Relaxed structures from a DFT study of interstitial As in SiC (P63mc)

They can include metastable forms and reference structures, such as a clean host or a free molecule. Learned potentials proposed many of the starting structures, and made any amorphous part.

A periodic cell (AsC48Si48, atomic moments summing to 0.5 μB), relaxed in r2SCAN with forces of up to 0.41 eV/Å left:
97
Lattice="0 0 10.0772 9.2335 5.3309 0 0 10.6619 0" pbc="T T T"
Si 0.006 0.015 0.007
Si 4.627 2.712 0.021
Si 6.18 5.38 0.01
Si 1.542 8.016 0.022
Si 4.621 8.045 0
Si 3.078 10.686 0.025
Si 6.135 10.707 0
Si 7.691 13.363 0.03
C 1.546 2.659 1.781
C 3.102 5.38 1.848
C 7.6 8.099 1.752
C 9.206 10.708 1.837
C 0.008 0.046 1.885
C 4.616 2.714 1.901
C 6.173 5.378 1.897
C 1.534 8.021 1.902
C 4.601 8.04 1.883
C 3.074 10.69 1.906
C 6.131 10.722 1.881
C 7.692 13.376 1.909
Si 1.531 4.449 2.241
Si 9.132 7.221 2.341
Si 3.075 1.805 2.517
Si 4.632 4.489 2.518
Si 7.716 4.506 2.54
Si 3.075 7.141 2.519
Si 6.152 7.165 2.504
Si 1.533 9.803 2.535
Si 4.61 9.811 2.522
Si 7.667 9.821 2.491
Si 6.15 12.491 2.528
Si 9.225 12.472 2.517
C 8.855 7.538 4.018
As 1.496 4.369 4.434
C 4.697 4.489 4.419
C 7.726 4.481 4.434
C 3.101 7.133 4.415
C 6.073 7.167 4.403
C 1.615 9.67 4.424
C 4.617 9.794 4.411
C 7.545 9.923 4.397
C 3.256 12.399 4.418
C 6.178 12.514 4.418
C 9.213 12.499 4.421
C 0.489 1.408 4.753
Si 4.693 2.723 5.047
Si 6.219 5.406 5.036
Si 4.593 8.049 5.036
Si 7.535 8.157 4.98
Si 3.11 10.626 5.035
Si 6.073 10.766 5.038
Si 7.689 13.385 5.048
Si 3.291 5.454 5.128
Si 1.567 7.952 5.053
Si 8.977 10.81 5.126
Si 0.087 10.432 5.153
Si 1.814 2.391 5.302
C 4.643 2.71 6.937
C 6.175 5.373 6.924
C 1.546 8.002 6.942
C 4.615 8.036 6.919
C 7.703 8.033 6.874
C 3.082 10.681 6.928
C 6.136 10.715 6.921
C 7.698 13.354 6.939
C 3.125 5.378 6.982
C 0.017 10.611 7.016
C 9.2 10.711 6.97
C 1.615 2.672 7.089
Si 0.008 3.578 7.535
Si 7.719 6.244 7.539
Si 6.148 8.935 7.531
Si 3.14 3.603 7.615
Si 6.177 3.599 7.574
Si 1.55 6.246 7.571
Si 4.66 6.278 7.586
Si 0.005 8.864 7.619
Si 3.081 8.906 7.571
Si 1.55 11.522 7.621
Si 4.609 11.591 7.572
Si 7.66 11.596 7.592
C 0.002 3.589 9.418
C 7.712 6.264 9.435
C 6.131 8.948 9.402
C 3.115 3.607 9.471
C 6.169 3.601 9.467
C 1.547 6.244 9.455
C 4.652 6.275 9.46
C 0.003 8.887 9.491
C 3.074 8.913 9.463
C 1.549 11.544 9.471
C 4.602 11.599 9.463
C 7.669 11.599 9.463
Si 1.56 2.675 10.008
Si 7.66 8.062 10.004
Si 9.21 10.701 10.038
Si 3.115 5.383 10.057

A periodic cell (AsC92Si92, atomic moments summing to 0.5 μB), relaxed in r2SCAN with forces of up to 0.11 eV/Å left:
185
Lattice="1.5389 7.9964 10.0772 10.7724 7.9964 0 -9.2335 10.6619 0" pbc="T T T"
Si -4.614 7.992 0.002
Si -1.551 7.975 0.008
Si 1.541 7.966 0.013
Si 7.696 7.999 0.002
Si -0.008 10.635 0.011
Si 3.078 10.642 0.015
Si -6.154 10.658 0
Si 1.541 13.318 0.002
Si 4.62 13.32 0.009
Si 0 15.986 -0.001
Si 3.083 15.994 0.012
C 9.133 10.717 1.744
C 1.552 2.613 1.766
C -0.034 5.332 1.826
C 3.102 5.328 1.833
C -4.627 7.991 1.884
C -1.555 7.983 1.891
C 1.539 7.974 1.901
C 4.621 7.986 1.884
C 7.703 7.998 1.889
C -0.009 10.646 1.893
C 3.069 10.647 1.893
C -6.157 10.652 1.89
C -3.081 10.656 1.882
C 6.131 10.66 1.871
C -4.613 13.323 1.881
C -1.534 13.323 1.88
C 1.535 13.32 1.885
C 4.607 13.318 1.887
C 7.664 13.336 1.867
C -3.071 15.988 1.883
C 0.008 15.998 1.887
C 3.074 15.991 1.89
C 1.547 18.67 1.868
Si 1.528 4.403 2.218
Si 10.673 9.855 2.333
Si -1.574 4.444 2.483
Si -3.099 7.103 2.515
Si -0.014 7.095 2.506
Si 3.087 7.094 2.51
Si 6.168 7.106 2.514
Si -4.619 9.763 2.512
Si -1.549 9.764 2.515
Si 1.531 9.758 2.518
Si 4.609 9.768 2.513
Si 7.682 9.784 2.496
Si -6.154 12.422 2.506
Si -3.07 12.434 2.511
Si 0.001 12.428 2.513
Si 3.069 12.428 2.514
Si 6.139 12.432 2.51
Si -4.604 15.097 2.506
Si -1.526 15.103 2.51
Si 1.54 15.099 2.516
Si 4.61 15.093 2.516
Si 0.022 17.79 2.526
Si 3.072 17.767 2.529
C 1.164 20.846 4.012
As 1.489 4.328 4.423
C -0.038 7.138 4.406
C 3.112 7.137 4.41
C -4.59 9.737 4.403
C -1.548 9.779 4.405
C 1.524 9.755 4.407
C 4.586 9.778 4.403
C 7.596 9.78 4.396
C -5.973 12.352 4.409
C -3.026 12.429 4.403
C 0.011 12.422 4.403
C 3.061 12.421 4.406
C 6.109 12.428 4.405
C 9.063 12.542 4.39
C -4.546 15.1 4.41
C -1.511 15.09 4.404
C 1.547 15.08 4.411
C 4.634 15.052 4.409
C 7.664 15.129 4.408
C 3.155 17.634 4.422
C 0.015 17.745 4.426
C -3.056 17.769 4.407
C 2.008 20.02 4.755
Si -1.575 8.023 5.03
Si 1.534 7.984 5.029
Si 4.647 8.02 5.028
Si -0.007 10.65 5.025
Si 3.057 10.648 5.024
Si -3.077 10.655 5.025
Si 6.103 10.66 5.03
Si 9.06 10.772 4.975
Si -4.527 13.317 5.04
Si -1.511 13.317 5.023
Si 1.536 13.31 5.028
Si 4.596 13.297 5.029
Si 7.586 13.377 5.037
Si 3.112 15.908 5.043
Si -3.023 15.995 5.034
Si 0.011 15.968 5.037
Si 6.145 15.982 5.034
Si 4.664 18.576 5.035
Si -1.521 18.675 5.03
Si -0.278 5.445 5.122
Si -5.944 16.098 5.127
Si 1.609 18.381 5.163
Si 3.351 20.992 5.295
C 1.535 7.981 6.908
C -0.011 10.65 6.908
C 3.074 10.646 6.908
C -3.09 10.652 6.908
C 6.155 10.654 6.916
C -4.596 13.324 6.93
C -1.537 13.32 6.904
C 1.535 13.312 6.913
C 4.612 13.31 6.916
C 7.676 13.327 6.926
C -3.062 15.991 6.926
C 0.004 15.969 6.929
C 3.082 15.954 6.938
C 6.149 15.982 6.923
C 9.22 15.987 6.919
C 4.619 18.633 6.932
C -4.601 18.654 6.915
C -1.53 18.651 6.92
C 0.01 21.309 6.877
C 10.734 13.334 6.966
C -6.116 16.002 6.98
C 1.552 18.562 7.029
C 3.146 21.288 7.086
Si -0.007 8.873 7.54
Si 3.081 8.865 7.529
Si -1.557 11.547 7.524
Si 1.533 11.536 7.528
Si 4.619 11.536 7.535
Si 7.696 11.541 7.543
Si -0.007 14.197 7.543
Si 0.012 19.525 7.542
Si 1.541 22.192 7.548
Si -3.062 14.213 7.555
Si 3.077 14.187 7.553
Si 6.145 14.207 7.552
Si 9.2 14.223 7.59
Si 1.542 16.812 7.616
Si -7.696 16.878 7.558
Si -4.584 16.893 7.588
Si -1.525 16.874 7.557
Si 4.614 16.854 7.566
Si 7.685 16.877 7.553
Si -3.068 19.545 7.551
Si 3.084 19.484 7.634
Si 6.155 19.537 7.558
Si 4.666 22.216 7.62
C 3.08 8.853 9.408
C 1.532 11.537 9.409
C 4.627 11.541 9.416
C -1.579 11.561 9.395
C -3.085 14.217 9.444
C -0.021 14.206 9.429
C 3.076 14.194 9.443
C 6.163 14.213 9.436
C 7.691 16.878 9.448
C 10.769 16.874 9.428
C -3.075 19.542 9.447
C 0.004 19.539 9.445
C 6.141 19.541 9.449
C -1.532 22.205 9.44
C 1.538 22.203 9.445
C 3.077 24.864 9.443
C 9.226 14.217 9.468
C 1.538 16.838 9.494
C -4.605 16.883 9.468
C -1.535 16.876 9.451
C 4.612 16.862 9.461
C 3.078 19.516 9.5
C 4.634 22.215 9.489
Si 3.088 10.627 9.99
Si -0.046 10.68 9.992
Si 1.511 13.318 10.024
Si 4.636 13.32 10.032
Si 1.54 7.984 10.06
Si -1.558 13.322 10.059
Si 7.695 13.32 10.074
Si 6.159 15.984 10.075
Si -1.537 18.654 10.071
Si 7.682 18.658 10.063
Si -3.074 21.319 10.064
Si 0.004 21.314 10.071

A periodic cell (AsC48Si48, charge +2, atomic moments summing to 0.5 μB), relaxed in r2SCAN with forces of up to 0.40 eV/Å left:
97
Lattice="0 0 10.0772 9.2335 5.3309 0 0 10.6619 0" pbc="T T T"
Si 4.624 2.708 0.018
Si 6.173 5.374 0.003
Si 1.544 8.018 0.012
Si 3.082 10.684 0.017
Si 7.684 13.363 0.02
C 1.532 2.667 1.801
C 3.103 5.383 1.846
C 7.619 8.084 1.781
C 9.202 10.713 1.834
C 4.607 2.711 1.902
C 6.168 5.374 1.893
C 9.229 5.362 1.885
C 1.534 8.021 1.896
C 4.603 8.041 1.881
C 3.071 10.691 1.902
C 6.128 10.719 1.876
C 7.685 13.368 1.9
Si 1.534 4.47 2.224
Si 9.146 7.181 2.264
Si 3.074 1.803 2.506
Si 4.628 4.487 2.513
Si 7.699 4.48 2.525
Si 3.078 7.143 2.511
Si 6.137 7.157 2.488
Si 1.541 9.793 2.518
Si 4.61 9.81 2.516
Si 7.657 9.841 2.477
Si 6.144 12.486 2.521
Si 9.222 12.477 2.51
C 8.888 7.465 4.053
As 1.518 4.402 4.426
C 4.699 4.487 4.416
C 7.724 4.471 4.423
C 3.12 7.139 4.411
C 6.134 7.155 4.394
C 1.615 9.692 4.41
C 4.626 9.794 4.407
C 7.578 9.91 4.392
C 3.198 12.396 4.416
C 6.164 12.5 4.412
C 9.215 12.507 4.416
C 0.45 1.413 4.817
Si 4.68 2.721 5.049
Si 6.222 5.388 5.044
Si 4.617 8.052 5.037
Si 7.52 8.195 5.04
Si 3.119 10.622 5.043
Si 6.081 10.756 5.04
Si 7.677 13.373 5.046
Si 3.315 5.464 5.14
Si 1.575 7.956 5.051
Si 8.991 10.829 5.14
Si 0.079 10.37 5.153
Si 1.819 2.447 5.342
C 4.634 2.709 6.934
C 6.174 5.373 6.924
C 1.548 8.012 6.934
C 4.627 8.035 6.917
C 7.71 8.04 6.892
C 3.083 10.683 6.928
C 6.142 10.713 6.92
C 7.695 13.359 6.933
C 3.124 5.381 6.983
C 0.016 10.636 6.999
C 9.204 10.717 6.975
C 1.601 2.677 7.105
Si 7.707 6.245 7.547
Si 6.145 8.942 7.547
Si 0.004 3.597 7.559
Si 3.143 3.61 7.625
Si 6.171 3.598 7.573
Si 1.552 6.256 7.572
Si 4.661 6.279 7.589
Si 0.003 8.864 7.611
Si 3.087 8.906 7.57
Si 1.56 11.522 7.631
Si 4.613 11.592 7.573
Si 7.66 11.601 7.594
C 7.709 6.263 9.438
C 6.137 8.945 9.417
C 9.231 8.924 9.432
C 3.106 3.605 9.479
C 6.161 3.598 9.464
C 1.546 6.248 9.453
C 4.65 6.274 9.459
C 0 8.892 9.482
C 3.077 8.913 9.459
C 1.545 11.545 9.477
C 4.602 11.597 9.46
C 7.667 11.6 9.459
Si 1.553 2.678 10.006
Si 7.662 8.059 10.007
Si 9.209 10.711 10.033
Si -0.001 0.011 10.069
Si 3.112 5.387 10.052
Si 4.62 8.043 10.074
Si 6.135 10.71 10.072

A periodic cell (AsC92Si92, charge +1, atomic moments summing to 1.1 μB), relaxed in r2SCAN:
185
Lattice="1.5389 7.9964 10.0772 10.7724 7.9964 0 -9.2335 10.6619 0" pbc="T T T"
Si 6.155 5.325 0
Si -4.614 7.994 0.004
Si -1.551 7.979 0.008
Si 1.541 7.97 0.014
Si 7.693 7.999 0.001
Si -0.008 10.637 0.015
Si 3.079 10.643 0.017
Si -6.154 10.659 0.001
Si 1.541 13.318 0.008
Si 4.619 13.321 0.009
Si -0.001 15.987 0.002
Si 3.083 15.995 0.015
C 1.543 2.627 1.779
C -0.038 5.338 1.825
C 3.104 5.334 1.831
C 9.139 10.713 1.752
C -4.628 7.994 1.885
C -1.555 7.986 1.891
C 1.539 7.977 1.902
C 4.622 7.988 1.885
C 7.701 7.998 1.891
C -0.01 10.648 1.895
C 3.07 10.648 1.896
C -6.161 10.656 1.893
C -3.083 10.658 1.883
C 6.131 10.664 1.87
C -4.618 13.324 1.885
C -1.536 13.323 1.883
C 1.534 13.32 1.889
C 4.605 13.32 1.888
C 7.66 13.34 1.863
C -3.072 15.989 1.885
C 0.006 15.995 1.889
C 3.072 15.993 1.892
C 1.538 18.669 1.874
Si 1.532 4.425 2.209
Si 10.683 9.842 2.289
Si -1.586 4.46 2.472
Si -3.099 7.109 2.514
Si -0.016 7.103 2.506
Si 3.088 7.099 2.51
Si 6.165 7.106 2.515
Si -4.619 9.764 2.514
Si -1.549 9.767 2.517
Si 1.532 9.761 2.52
Si 4.608 9.768 2.513
Si 7.669 9.784 2.485
Si -6.154 12.424 2.509
Si -3.072 12.434 2.513
Si -0.001 12.429 2.516
Si 3.069 12.429 2.518
Si 6.136 12.435 2.51
Si -4.604 15.099 2.507
Si -1.529 15.1 2.512
Si 1.54 15.097 2.519
Si 4.61 15.095 2.518
Si 0.013 17.777 2.524
Si 3.074 17.764 2.532
C 1.148 20.789 4.028
As 1.499 4.354 4.419
C -0.036 7.144 4.407
C 3.112 7.136 4.412
C -4.59 9.738 4.404
C -1.547 9.781 4.407
C 1.529 9.758 4.409
C 4.598 9.777 4.404
C 7.621 9.777 4.39
C -5.991 12.355 4.415
C -3.033 12.43 4.405
C 0.01 12.424 4.406
C 3.064 12.422 4.408
C 6.117 12.428 4.404
C 9.085 12.538 4.386
C -4.547 15.102 4.413
C -1.512 15.09 4.406
C 1.548 15.08 4.413
C 4.635 15.054 4.41
C 7.669 15.126 4.408
C 3.152 17.638 4.424
C 0.02 17.745 4.427
C -3.054 17.77 4.409
C 2.006 20.024 4.764
Si -1.574 8.027 5.033
Si 1.536 7.99 5.033
Si 4.649 8.021 5.032
Si 3.062 10.65 5.027
Si -3.076 10.656 5.029
Si -0.005 10.652 5.027
Si 6.113 10.661 5.03
Si 9.042 10.794 5.011
Si -4.531 13.319 5.045
Si -1.513 13.316 5.025
Si 1.536 13.308 5.03
Si 4.599 13.298 5.032
Si 7.594 13.376 5.036
Si 3.112 15.905 5.046
Si -3.02 15.996 5.037
Si 0.011 15.962 5.04
Si 6.147 15.981 5.036
Si 4.667 18.575 5.041
Si -1.518 18.667 5.036
Si -0.272 5.461 5.132
Si -5.932 16.103 5.136
Si 1.613 18.369 5.171
Si 3.349 21.012 5.303
C 1.535 7.983 6.912
C 3.076 10.647 6.911
C -3.089 10.653 6.911
C -0.01 10.651 6.91
C 6.159 10.654 6.915
C -4.598 13.325 6.932
C -1.539 13.321 6.905
C 1.535 13.313 6.915
C 4.614 13.31 6.918
C 7.68 13.327 6.925
C -3.062 15.993 6.927
C 0.005 15.971 6.929
C 3.082 15.956 6.939
C 6.15 15.983 6.924
C 9.22 15.988 6.921
C 4.618 18.634 6.935
C -4.601 18.655 6.919
C -1.529 18.653 6.922
C 0.012 21.314 6.888
C 10.736 13.337 6.971
C -6.118 16.002 6.983
C 1.552 18.566 7.028
C 3.141 21.288 7.086
Si -0.008 8.876 7.541
Si 3.082 8.868 7.533
Si -1.556 11.549 7.524
Si 1.533 11.538 7.528
Si 4.62 11.537 7.537
Si -0.008 14.198 7.542
Si 0.011 19.523 7.55
Si 7.692 11.546 7.553
Si -3.063 14.215 7.557
Si 3.078 14.188 7.553
Si 6.146 14.209 7.552
Si 9.2 14.226 7.594
Si 1.542 16.811 7.619
Si -7.695 16.883 7.562
Si -4.582 16.895 7.593
Si -1.524 16.874 7.56
Si 4.615 16.854 7.569
Si 7.685 16.879 7.555
Si -3.068 19.545 7.555
Si 3.087 19.482 7.641
Si 6.156 19.537 7.56
Si 1.541 22.199 7.56
Si 4.668 22.217 7.624
C 3.078 8.856 9.415
C 1.529 11.54 9.412
C 4.625 11.542 9.422
C -1.578 11.563 9.398
C -3.087 14.22 9.445
C -0.023 14.21 9.428
C 3.076 14.196 9.444
C 6.165 14.215 9.435
C 7.691 16.879 9.449
C 10.766 16.876 9.43
C 0.004 19.541 9.448
C -1.533 22.206 9.446
C 3.077 24.865 9.448
C 9.225 14.217 9.47
C 1.538 16.841 9.494
C -4.606 16.884 9.471
C -1.536 16.878 9.453
C 4.613 16.864 9.462
C -3.076 19.543 9.45
C 3.078 19.518 9.503
C 6.14 19.543 9.45
C 1.538 22.204 9.451
C 4.631 22.216 9.491
Si 3.084 10.632 9.988
Si -0.048 10.68 9.988
Si 1.51 13.324 10.019
Si 4.637 13.325 10.028
Si 1.536 7.984 10.055
Si -1.561 13.326 10.054
Si 6.159 15.985 10.075
Si -1.537 18.654 10.073
Si 7.68 18.659 10.06
Si -3.075 21.318 10.067
Si 0.003 21.315 10.075

A periodic cell (AsC92Si92, charge +2, atomic moments summing to 0.5 μB), relaxed in r2SCAN:
185
Lattice="1.5389 7.9964 10.0772 10.7724 7.9964 0 -9.2335 10.6619 0" pbc="T T T"
Si 6.156 5.326 0.003
Si -4.612 7.992 0.005
Si -1.55 7.981 0.007
Si 1.543 7.973 0.014
Si 4.622 7.989 -0.001
Si 7.693 7.997 0.002
Si -0.007 10.639 0.022
Si 3.083 10.641 0.023
Si -3.077 10.657 -0.001
Si -1.537 13.318 0.006
Si 1.542 13.318 0.016
Si 4.622 13.319 0.014
Si -0.002 15.987 0.006
Si 3.085 15.993 0.015
C 1.539 2.623 1.783
C -0.035 5.339 1.826
C 3.104 5.333 1.831
C 9.155 10.705 1.773
C -4.625 7.991 1.887
C -1.552 7.987 1.891
C 1.54 7.979 1.902
C 4.623 7.987 1.887
C 7.703 7.996 1.894
C -0.008 10.648 1.899
C 3.074 10.648 1.9
C -6.157 10.653 1.89
C -3.081 10.656 1.886
C 6.137 10.662 1.874
C -4.619 13.324 1.887
C -1.538 13.32 1.888
C 1.535 13.319 1.894
C 4.608 13.319 1.891
C 7.665 13.337 1.867
C -3.072 15.988 1.888
C 0.005 15.991 1.891
C 3.074 15.989 1.893
C 1.54 18.657 1.87
Si 1.533 4.427 2.203
Si 10.692 9.816 2.256
Si -1.579 4.463 2.471
Si -3.094 7.108 2.515
Si -0.013 7.106 2.507
Si 3.088 7.101 2.511
Si 6.164 7.103 2.517
Si -4.614 9.761 2.514
Si -1.547 9.767 2.52
Si 1.534 9.762 2.523
Si 4.612 9.767 2.515
Si 7.669 9.779 2.486
Si -6.15 12.421 2.498
Si -3.073 12.431 2.515
Si -0.001 12.428 2.52
Si 3.071 12.428 2.521
Si 6.139 12.435 2.512
Si -4.604 15.1 2.508
Si -1.531 15.097 2.515
Si 1.54 15.094 2.52
Si 4.614 15.093 2.518
Si 0.009 17.767 2.52
Si 3.082 17.757 2.515
C 1.187 20.747 4.045
As 1.499 4.363 4.417
C -0.034 7.144 4.41
C 3.113 7.137 4.413
C -4.588 9.737 4.407
C -1.546 9.781 4.409
C 1.533 9.76 4.412
C 4.608 9.777 4.407
C 7.644 9.775 4.392
C -6.019 12.348 4.409
C -3.045 12.427 4.407
C 0.007 12.424 4.409
C 3.066 12.424 4.411
C 6.121 12.431 4.407
C 9.104 12.519 4.39
C -4.551 15.102 4.413
C -1.516 15.087 4.408
C 1.547 15.083 4.414
C 4.632 15.065 4.411
C 7.676 15.118 4.409
C 0.015 17.74 4.425
C 3.147 17.668 4.412
C -3.053 17.77 4.411
C 1.977 20.035 4.82
Si -1.571 8.029 5.037
Si 1.539 7.993 5.036
Si 4.65 8.021 5.035
Si -3.073 10.655 5.034
Si -0.003 10.653 5.03
Si 3.067 10.652 5.03
Si 6.117 10.666 5.034
Si 9.035 10.797 5.038
Si -4.538 13.322 5.046
Si -1.519 13.313 5.03
Si 1.536 13.308 5.033
Si 4.598 13.303 5.035
Si 7.598 13.371 5.041
Si 3.107 15.911 5.045
Si -3.021 15.995 5.04
Si 0.005 15.952 5.042
Si 6.152 15.978 5.04
Si 4.675 18.573 5.048
Si -1.521 18.66 5.043
Si -0.266 5.468 5.142
Si -5.928 16.109 5.14
Si 1.596 18.329 5.178
Si 3.374 21.048 5.336
C 1.537 7.984 6.915
C 3.078 10.648 6.913
C -3.087 10.654 6.916
C -0.008 10.652 6.913
C 6.162 10.655 6.918
C -4.603 13.324 6.932
C -1.54 13.32 6.91
C 1.536 13.316 6.917
C 4.615 13.313 6.92
C 7.683 13.327 6.927
C -3.063 15.992 6.929
C 0.004 15.974 6.929
C 3.082 15.965 6.935
C 6.153 15.984 6.926
C 9.222 15.989 6.924
C 4.619 18.636 6.937
C -4.6 18.655 6.92
C -1.529 18.653 6.925
C 0.014 21.316 6.898
C 10.738 13.338 6.978
C -6.118 16.003 6.985
C 1.55 18.588 7.023
C 3.134 21.289 7.104
Si -0.006 8.877 7.543
Si 3.083 8.869 7.532
Si -1.552 11.547 7.531
Si 1.535 11.539 7.528
Si 4.619 11.539 7.538
Si -0.007 14.198 7.545
Si 7.688 11.551 7.562
Si -3.063 14.214 7.559
Si 3.077 14.191 7.553
Si 6.148 14.211 7.554
Si 9.201 14.23 7.599
Si 1.54 16.812 7.618
Si -7.693 16.885 7.565
Si -4.58 16.896 7.596
Si -1.527 16.873 7.564
Si 4.619 16.854 7.572
Si 7.687 16.879 7.559
Si -3.069 19.545 7.558
Si 0.001 19.526 7.563
Si 6.16 19.537 7.566
Si 1.537 22.209 7.579
Si 4.673 22.223 7.634
Si 3.096 19.482 7.654
C 3.081 8.855 9.416
C 1.532 11.542 9.415
C 4.626 11.542 9.425
C -1.571 11.56 9.409
C -3.086 14.217 9.447
C -0.021 14.212 9.43
C 3.077 14.2 9.443
C 6.168 14.215 9.437
C 10.769 16.875 9.434
C 9.226 14.217 9.474
C 1.539 16.849 9.49
C -4.605 16.882 9.473
C -1.536 16.878 9.454
C 4.615 16.865 9.463
C 7.693 16.878 9.452
C -3.074 19.543 9.451
C 0.005 19.541 9.454
C 3.08 19.518 9.509
C 6.144 19.542 9.455
C -1.533 22.207 9.451
C 1.538 22.204 9.461
C 4.631 22.214 9.495
C 3.078 24.862 9.451
Si 1.538 7.979 10.045
Si 3.085 10.632 9.982
Si -0.04 10.677 9.991
Si 1.512 13.328 10.018
Si 4.638 13.328 10.027
Si -1.557 13.327 10.056
Si -4.611 18.654 10.075
Si 7.683 18.657 10.064
Si -3.075 21.318 10.068

A periodic cell (AsC48Si48, charge +2, net moment 1 μB), relaxed in HSE06 with forces of up to 0.40 eV/Å left:
97
Lattice="0 0 10.0772 9.2335 5.3309 0 0 10.6619 0" pbc="T T T"
Si 4.627 2.707 0.018
Si 6.174 5.374 0.003
Si 1.545 8.017 0.011
Si 3.084 10.682 0.017
Si 7.683 13.364 0.019
C 1.529 2.663 1.799
C 3.104 5.383 1.843
C 7.618 8.085 1.779
C 9.201 10.715 1.831
C 4.606 2.71 1.904
C 6.166 5.373 1.894
C 9.23 5.357 1.882
C 1.535 8.021 1.896
C 4.606 8.04 1.881
C 3.073 10.691 1.902
C 6.13 10.718 1.877
C 7.686 13.368 1.9
Si 1.533 4.469 2.205
Si 9.143 7.176 2.255
Si 3.072 1.802 2.506
Si 4.627 4.486 2.513
Si 7.698 4.481 2.523
Si 3.08 7.142 2.509
Si 6.139 7.155 2.489
Si 1.543 9.792 2.516
Si 4.612 9.809 2.515
Si 7.66 9.84 2.477
Si 6.144 12.486 2.518
Si 9.222 12.477 2.51
C 8.889 7.457 4.051
As 1.506 4.405 4.421
C 4.701 4.487 4.415
C 7.725 4.474 4.421
C 3.123 7.14 4.409
C 6.139 7.157 4.395
C 1.618 9.688 4.408
C 4.626 9.794 4.406
C 7.575 9.914 4.39
C 3.197 12.393 4.416
C 6.162 12.504 4.411
C 9.213 12.51 4.415
C 0.447 1.415 4.817
Si 6.223 5.389 5.045
Si 4.621 8.051 5.036
Si 7.518 8.201 5.044
Si 3.119 10.62 5.045
Si 6.077 10.76 5.042
Si 7.676 13.377 5.046
Si 4.676 2.722 5.051
Si 3.323 5.468 5.145
Si 1.576 7.951 5.051
Si 8.977 10.839 5.148
Si 0.082 10.359 5.157
Si 1.828 2.443 5.354
C 4.634 2.708 6.935
C 6.176 5.373 6.925
C 1.549 8.012 6.934
C 4.626 8.035 6.917
C 7.71 8.039 6.895
C 3.084 10.682 6.929
C 6.141 10.715 6.922
C 7.695 13.36 6.933
C 3.126 5.382 6.987
C 0.016 10.635 6.998
C 9.202 10.718 6.98
C 1.602 2.676 7.116
Si 7.709 6.245 7.549
Si 6.145 8.943 7.545
Si 0.003 3.597 7.56
Si 3.146 3.611 7.628
Si 6.171 3.598 7.573
Si 1.552 6.255 7.572
Si 4.664 6.28 7.59
Si 0.004 8.864 7.61
Si 3.087 8.906 7.569
Si 1.56 11.519 7.633
Si 4.611 11.592 7.574
Si 7.658 11.603 7.595
C 7.708 6.263 9.438
C 6.135 8.947 9.415
C 9.231 8.924 9.434
C 3.107 3.604 9.484
C 6.161 3.599 9.463
C 1.546 6.248 9.452
C 4.653 6.276 9.459
C 0 8.891 9.481
C 3.076 8.913 9.458
C 1.546 11.543 9.479
C 4.601 11.598 9.46
C 7.665 11.601 9.46
Si 1.552 2.676 10.003
Si 3.114 5.391 10.049
Si 7.66 8.059 10.003
Si 9.207 10.713 10.029
Si 9.231 5.34 10.067
Si 4.619 8.044 10.074
Si 6.134 10.71 10.072

A periodic cell (AsC48Si48, charge +1, net moment 2 μB), relaxed in HSE06 with forces of up to 0.23 eV/Å left:
97
Lattice="0 0 10.0772 9.2335 5.3309 0 0 10.6619 0" pbc="T T T"
Si 4.627 2.708 0.018
Si 9.232 5.346 0.002
Si 6.177 5.375 0.006
Si 1.543 8.017 0.021
Si 3.08 10.684 0.022
Si 7.686 13.363 0.028
C 1.547 2.673 1.789
C 3.107 5.388 1.842
C 7.607 8.093 1.761
C 9.201 10.715 1.831
C 4.611 2.713 1.902
C 6.167 5.376 1.896
C 9.231 5.381 1.891
C 1.534 8.027 1.904
C 4.603 8.043 1.88
C 3.071 10.693 1.907
C 6.128 10.723 1.878
C 7.689 13.375 1.908
Si 1.536 4.471 2.211
Si 9.151 7.219 2.292
Si 3.077 1.806 2.517
Si 4.629 4.489 2.515
Si 7.707 4.495 2.534
Si 3.078 7.147 2.514
Si 6.14 7.161 2.492
Si 1.532 9.806 2.538
Si 4.609 9.812 2.518
Si 7.657 9.835 2.48
Si 6.148 12.491 2.524
Si 9.223 12.478 2.515
C 8.856 7.514 4.032
As 1.506 4.392 4.424
C 4.701 4.484 4.417
C 7.728 4.48 4.431
C 3.112 7.135 4.413
C 6.099 7.153 4.396
C 1.61 9.676 4.427
C 4.623 9.791 4.407
C 7.558 9.917 4.391
C 3.247 12.397 4.418
C 6.178 12.509 4.415
C 9.214 12.503 4.418
C 0.473 1.407 4.763
Si 6.22 5.392 5.042
Si 4.607 8.046 5.036
Si 7.513 8.175 5.014
Si 3.114 10.622 5.04
Si 6.075 10.763 5.039
Si 7.688 13.384 5.05
Si 4.691 2.719 5.053
Si 3.318 5.463 5.141
Si 1.57 7.951 5.057
Si 8.97 10.826 5.14
Si 0.083 10.414 5.174
Si 1.818 2.396 5.304
C 4.643 2.706 6.939
C 6.176 5.37 6.926
C 1.549 8.003 6.943
C 4.621 8.032 6.918
C 7.706 8.03 6.885
C 3.083 10.679 6.93
C 6.139 10.712 6.921
C 7.699 13.355 6.94
C 3.127 5.377 6.986
C 0.017 10.608 7.024
C 9.201 10.712 6.976
C 1.608 2.668 7.085
Si 0.007 3.581 7.54
Si 7.717 6.239 7.545
Si 6.147 8.935 7.536
Si 3.142 3.599 7.614
Si 6.175 3.596 7.575
Si 1.552 6.248 7.571
Si 4.664 6.276 7.589
Si 0.007 8.858 7.625
Si 3.083 8.904 7.571
Si 1.553 11.518 7.625
Si 4.61 11.589 7.572
Si 7.658 11.598 7.594
C -0.001 3.589 9.422
C 7.707 6.263 9.437
C 6.131 8.948 9.406
C 3.109 3.604 9.473
C 6.165 3.599 9.466
C 1.546 6.246 9.454
C 4.653 6.275 9.459
C 0.001 8.887 9.497
C 3.074 8.913 9.461
C 1.547 11.545 9.476
C 4.6 11.598 9.461
C 7.665 11.6 9.462
Si 1.556 2.677 10.003
Si 3.115 5.388 10.048
Si 7.657 8.059 9.999
Si 9.208 10.706 10.029
Si 4.619 8.046 10.073
Si 6.132 10.709 10.073
